DFT results

crystal	symmetry	theory	result
K₃AgPu₂Se₆	#12	r2SCAN+rVV10	Pu–Se nearest-neighbor distance 2.83 Å; Ag–Se nearest-neighbor distance 2.91 Å; K–Se nearest-neighbor distance 3.23 Å
LiPd2S3	R-3m	r2SCAN+rVV10	Pd–S nearest-neighbor distance 2.34 Å; Li–S nearest-neighbor distance 2.63 Å
MnZnAl₂	#119	r2SCAN	Mn–Al nearest-neighbor distance 2.65 Å; Zn–Al nearest-neighbor distance 2.65 Å
Sr3Pd4Sb4	Pmmm	r2SCAN+rVV10	Pd–Sb nearest-neighbor distance 2.57 Å; Sr–Sb nearest-neighbor distance 3.39 Å; Sr–Pd nearest-neighbor distance 3.41 Å
BaMg(CO3)2	R-3c	r2SCAN	C–O nearest-neighbor distance 1.28 Å; Mg–O nearest-neighbor distance 2.06 Å; Ba–O nearest-neighbor distance 2.79 Å
RbKCu₂F₈	#82	r2SCAN	Cu–F nearest-neighbor distance 1.75 Å; K–F nearest-neighbor distance 2.71 Å; Rb–F nearest-neighbor distance 2.87 Å
Tl₃Ce₂BiSe₆	#12	r2SCAN+rVV10	Bi–Se nearest-neighbor distance 2.96 Å; Ce–Se nearest-neighbor distance 2.98 Å; Tl–Se nearest-neighbor distance 3.30 Å
MgTi₂Ta	#123	r2SCAN	Ti–Ta nearest-neighbor distance 2.79 Å; Mg–Ti nearest-neighbor distance 3.02 Å
BaSrH2Se	Cmcm	r2SCAN	Sr–H nearest-neighbor distance 2.44 Å; Ba–H nearest-neighbor distance 2.75 Å; Sr–Se nearest-neighbor distance 3.07 Å
ScAuGa	P-62m	r2SCAN	Au–Ga nearest-neighbor distance 2.66 Å; Sc–Au nearest-neighbor distance 2.86 Å
NbPdB	#63	r2SCAN	nearest-neighbour B–B distance 1.78 Å; Pd–B nearest-neighbor distance 2.38 Å; Nb–B nearest-neighbor distance 2.41 Å
Na4ReO5	P-1	r2SCAN	Re–O nearest-neighbor distance 1.86 Å; Na–O nearest-neighbor distance 2.25 Å
Y₆Bi₂SbTe₃	#12	r2SCAN+rVV10	Y–Sb nearest-neighbor distance 3.03 Å; Y–Bi nearest-neighbor distance 3.09 Å; Y–Te nearest-neighbor distance 3.11 Å
BaBi(BF₄)F₆	#62	r2SCAN	B–F nearest-neighbor distance 1.40 Å; Bi–F nearest-neighbor distance 1.99 Å; Ba–F nearest-neighbor distance 2.65 Å
Sr₆La₃Cu₃Ti₃O₂₀	#8	r2SCAN	Cu–O nearest-neighbor distance 1.87 Å; Ti–O nearest-neighbor distance 1.87 Å; La–O nearest-neighbor distance 2.26 Å; Sr–O nearest-neighbor distance 2.42 Å
MgMoF₅	#14	r2SCAN+U	Mg–F nearest-neighbor distance 1.92 Å; Mo–F nearest-neighbor distance 2.01 Å
CsPO₂S	#2	r2SCAN+rVV10	P–O nearest-neighbor distance 1.48 Å; P–S nearest-neighbor distance 1.96 Å; Cs–O nearest-neighbor distance 2.93 Å
Y₂CoSe	#63	r2SCAN	nearest-neighbour Co–Co distance 2.27 Å; Y–Co nearest-neighbor distance 2.86 Å; Y–Se nearest-neighbor distance 2.86 Å
C₁₄H₁₉NO	#4	r2SCAN+rVV10	C–H nearest-neighbor distance 1.08 Å; C–O nearest-neighbor distance 1.22 Å; C–N nearest-neighbor distance 1.34 Å; nearest-neighbour C–C distance 1.39 Å
aluminum	#223	r2SCAN	nearest-neighbour Al–Al distance 2.54 Å
RbAg(NO3)2	P21/c	r2SCAN	N–O nearest-neighbor distance 1.24 Å; Ag–O nearest-neighbor distance 2.35 Å; Rb–O nearest-neighbor distance 2.89 Å
Ca₂NiAl₄Sn₂	#139	r2SCAN	Ni–Al nearest-neighbor distance 2.51 Å; Al–Sn nearest-neighbor distance 2.87 Å; Ca–Sn nearest-neighbor distance 3.09 Å
Tl₄UO₅	#87	r2SCAN	U–O nearest-neighbor distance 2.05 Å; Tl–O nearest-neighbor distance 2.50 Å
HgCdZnF₆	#163	r2SCAN	Zn–F nearest-neighbor distance 2.03 Å; Cd–F nearest-neighbor distance 2.25 Å; Hg–F nearest-neighbor distance 2.31 Å
KEuZnTe₃	#63	r2SCAN+rVV10	Zn–Te nearest-neighbor distance 2.64 Å; Eu–Te nearest-neighbor distance 3.15 Å; K–Te nearest-neighbor distance 3.51 Å
Y6GeSe5	C2/m	r2SCAN	Y–Ge nearest-neighbor distance 2.81 Å; Y–Se nearest-neighbor distance 2.89 Å
Hg₆TiAs₄Cl₇	#205	r2SCAN+rVV10	nearest-neighbour As–As distance 2.41 Å; Ti–Cl nearest-neighbor distance 2.43 Å; Hg–As nearest-neighbor distance 2.50 Å; As–Cl nearest-neighbor distance 3.16 Å
LiCuV₄O₁₂	#5	r2SCAN	V–O nearest-neighbor distance 1.62 Å; Cu–O nearest-neighbor distance 1.95 Å; Li–O nearest-neighbor distance 2.01 Å
Hf3GaN	Cmcm	r2SCAN	Hf–N nearest-neighbor distance 2.25 Å; Hf–Ga nearest-neighbor distance 2.77 Å
NaTl4F12	I4/mmm	r2SCAN	Tl–F nearest-neighbor distance 2.18 Å; Na–F nearest-neighbor distance 2.50 Å
GaNb(PO₄)₂(SO₄)	#9	r2SCAN	S–O nearest-neighbor distance 1.45 Å; P–O nearest-neighbor distance 1.48 Å; Nb–O nearest-neighbor distance 1.89 Å; Ga–O nearest-neighbor distance 1.90 Å
C₁₀H₁₄CdN₈O₂	#2	r2SCAN+rVV10	C–H nearest-neighbor distance 1.09 Å; C–N nearest-neighbor distance 1.17 Å; C–O nearest-neighbor distance 1.25 Å; Cd–N nearest-neighbor distance 2.29 Å